Computed values

| Formula | Symmetry | Case | Method | Remark | Result |
|---|---|---|---|---|---|
| RbRhF$_6$ | #166 | - | HSE06 | - | heat of formation -1.94 eV atom⁻¹ |
| Mg2ZnSn3O6 | Fmm2 | - | r2SCAN | - | average high-frequency dielectric constant 4.205; mean long-wavelength refractive index 2.051 |
| Ba4N2FCl | R-3m | - | PET-MAD-S 1.6 (machine-learned potential) | - | single-crystal elastic constant C44 25.94 GPa; polycrystalline Poisson's ratio ν (Hill average) 0.268; v$_L$ (polycrystal) 3.896 km/s; polycrystalline transverse sound velocity 2.193 km/s; θ$_D$ from the mean sound velocity 246.9 K |
| SnGe$_3$Si$_6$ | #119 | - | HSE06 | - | average electron effective mass 0.27 m0 |
| AgCuCdSiSe$_4$ | #82 | +2.4% uniaxial strain along [110] | r2SCAN | without LO-TO splitting | highest-frequency Γ mode without LO–TO splitting 393 cm⁻¹ |
| Sr2GeO4 | I4/mmm | +0.5% biaxial strain in the (001) plane | HSE06 | - | theoretical VBM–CBM gap 4.49 eV |
| SrMg$_2$As$_2$ | #139 | - | LDA | - | theoretical minimum direct band gap 1.096 eV |
| RbTaAs$_2$ | #122 | - | HSEsol | - | cell volume per atom 34.8 A^3/atom |